Calculated properties

Q: What does r2SCAN+rVV10//rev-vdW-DF2 give for Rh(C2H4)2Cp adsorbed on Rh(100) (remark: the same calculation in rev-vdW-DF2 missed its lab check on binding energies; an adsorbate's ring lies on the surface, and has nearly left its metal; some starts fell apart, so it may be short-lived)?
A: The ΔG_ads (harmonic approximation, 200 °C, 10 Pa) is -2.80 eV, the ΔG_ads (harmonic approximation, 300 °C, 10 Pa) is -2.52 eV and the ΔG_ads (harmonic approximation, 400 °C, 10 Pa) is -2.23 eV.